Ce-doped In₂O₃ (Ia-3, 9.5×10²⁰ cm⁻³, 3.12% of In sites substituted), periodically repeated neutral dopants, site with 6 O neighbors and point symmetry 2, r2SCAN lattice constants of the pristine host, no SOC by r2SCAN meta-GGA (remark: not checked against measurements; another form is close in energy, and other methods may prefer it; dopant states pin the Fermi level, so the carrier count is an estimate) -> mean energy of the minority-spin Ce f level in the conduction band (above the valence band edge) 3.90 eV, bottom of the minority-spin Ce f level in the conduction band (above the valence band edge) 3.64 eV, top of the minority-spin Ce f level in the conduction band (above the valence band edge) 4.22 eV, filling of the minority-spin Ce f level in the conduction band 0.0 %, share on Ce of the minority-spin Ce f level in the conduction band 86 %